Simulation summary

The point defect Zn_C in C (Fd3̄m, #227) (net spin 3 μB at charge +1 and 2 μB at charge 0) was studied in r2SCAN meta-GGA (remark: the spin is unsure; such values missed their lab check), where its 0 K emission peak width (FWHM) for capture of a VBM hole by the 0 charge state equals 0.25 eV.

Within LAK on r2SCAN geometries, a Zn atom (bonded to 4 O; 3.64 Å from the defect) at an O vacancy holding one H (charge +1; as H on metal; the missing O was bonded to 4 Zn; nearest metals Zn at 1.9 Å, Zn at 2.0 Å, Zn at 2.1 Å, Zn at 3.1 Å and Zn at 3.1 Å) in amorphous In-Zn oxide (In:Zn = 1:5) (remark: such values missed their lab check; a learned potential made the glass) is found to have a ⁶⁷Zn quadrupole coupling constant (C_Q) of 29.7 MHz.

Within HSE06 hybrid DFT, a nearest-neighbor Al_Si–V_O pair in ZrSiO₄ (I4₁/amd, #141) (charge +2, spin 1/2, about C1 symmetry, nucleus: Si with 4 O at 1.61 to 1.68 Å, 3.31 Å from the atom with the most spin) (remark: the isotropic part lacks core polarization) is found to have a smallest-magnitude principal value of the ²⁹Si hyperfine tensor of 0.37 MHz, a median-magnitude eigenvalue of A(²⁹Si) of 1.54 MHz and a silicon-29 hyperfine interaction along the principal axis of strongest coupling of 1.66 MHz.

Within HSE06 hybrid DFT, a nearest-neighbor Mg_Si–P_C pair in 4H-SiC (P6₃mc, #186) (in its lowest form at each charge) (remark: not checked against measurements) is found to have a V_rel (q = 0) of 17.5 Å^3, a dE_f/dε for biaxial strain in the (001) plane, tension positive, q = 0 of -541 meV/%, a strain sensitivity of the defect formation energy under [100] uniaxial tensile stress, signed minimum over orientations (q = 0) of -240 meV/% and a strain derivative of the defect formation energy for uniaxial stress along [100] (tensile strain positive), charge state 0, maximum over defect orientations of -201 meV/%.

Within optB88-vdW//rev-vdW-DF2, the reaction SiH3N(CH3)2* → SiH2N(CH3)2* + H* on Si-terminated tetragonal MoSi2(112) precovered with 8.1 Cl per nm² (1.24 nm² cell) (remark: the same calculation in rev-vdW-DF2 missed its lab check on clean surfaces' barriers; the layer has a lower arrangement that the search missed; the saddle has no imaginary mode on a rigid slab; the surface itself rearranges; may include a further rebuilding of the surface) is found to have a transition-state energy relative to the gas-phase reactant of 0.78 eV.

a shorted PbTiO₃-based FeCAP (P4mm phase, (001) orientation) with Ag(001) electrodes (16 cation planes thick, ending in TiO2 below and PbO above, fcc Ag strained to fit the film, abrupt single-domain model, polarized toward the top interface) was studied in r2SCAN+rVV10 (remark: not checked against measurements; the electrode is strained by up to 5.0%; a band edge is near the Fermi level in r2SCAN+rVV10, so carriers may spill into the film), where its out-of-plane polarization at the film center normalized to the bulk value equals 84 %.

the transition state of the gas-phase ligand exchange WH2Cp2 + TiCl4 → WHCp2Cl + TiHCl3 (singlet path) was studied in ωB97X-D3(BJ), where its length of the forming Ti–H bond equals 1.63 Å and its MBO(Ti···H) for the bond being formed equals 0.75.

A Zn atom (bonded to 4 O; 2.99 Å from the defect) at interstitial H (charge +1; as a hydroxyl; nearest metals Zn at 2.4 Å, Zn at 2.5 Å, Zn at 2.5 Å, In at 2.6 Å and Zn at 2.6 Å) in a-In-Zn-O (cation ratio In:Zn = 1:2) was studied in LAK on r2SCAN geometries (remark: such values missed their lab check; a learned potential made the glass; the sign means little, as η is near 1), where its ⁶⁷Zn quadrupole coupling constant (C_Q) equals -14.6 MHz.

Within HSE06 hybrid DFT, the point defect Sc_Ge in tetragonal GeO₂ (net spin 1 μB at charge 0 and 0 μB at charge -1) (remark: such values missed their lab check) is found to have an effective phonon energy ħΩ in charge state 0, along the 0/-1 configuration coordinate of 37 meV, an energy released on relaxing charge state -1 from the equilibrium geometry of charge state 0 to its own of 1.30 eV, a HR factor, q = -1, starting at the q = 0 geometry of 25, an effective phonon energy ħΩ in charge state -1, along the 0/-1 configuration coordinate of 46 meV and a photoluminescence linewidth at 0 K for recombination of a conduction-band electron with the defect in charge state 0 of 0.65 eV.

Ge on Y's site next to interstitial O in cubic Y2O3 (Ia-3) (charge +2, C1 symmetry, atom: the defect's O, with 1 O, 1 Ge and 2 Y as neighbours) was studied in r2SCAN meta-GGA, where its largest principal self-force constant with all other atoms frozen equals 25.3 eV/Å², its second-largest eigenvalue of the single-atom Hessian (all other atoms frozen) equals 12.9 eV/Å² and its on-site force constant along the softest direction (all other atoms fixed) equals 3.43 eV/Å².

Within HSE06 on r2SCAN geometries, Zn2SnO4 (P4122) with Mo on 25% of the Sn sites (3.1×10²¹ cm⁻³) (periodic array of neutral dopants, at the undoped r2SCAN lattice, no spin-orbit coupling) (remark: not checked against measurements; other states lie between the host-like edges) is found to have a theoretical Eg(doped) − Eg(undoped), taken between host-like band edges of 0.308 eV and a theoretical bandgap from the top of the filled bands to the bottom of the empty bands in the doped cell, on the sampled k-mesh of 1.601 eV.

Within r2SCAN ΔSCF on r2SCAN+rVV10 geometries, a Cl atom (bonded to B; accepting 2 H bonds from N; one of 3 alike) of intact adsorbed BCl3 on fully NH-covered TiN(111), with NH on the N sites that continue the bulk lattice (coverage 1.08 per nm²) (remark: not checked against measurements; an idealized termination) is found to have a ΔBE(Cl 2p3/2) vs. Cl bonded to B in BCl₃(g) (adsorbate-free surface work function Φ added) of -5.33 eV, a Cl 2p3/2 BE shift, initial-state part (adsorbate-free surface WF added, reference: Cl bonded to B in gas-phase BCl₃) of -3.27 eV and a Cl 2p3/2 BE shift due to final-state effects, referenced to Cl bound to B in BCl₃ vapor (WF of the adsorbate-free surface added to the BE) of -2.06 eV.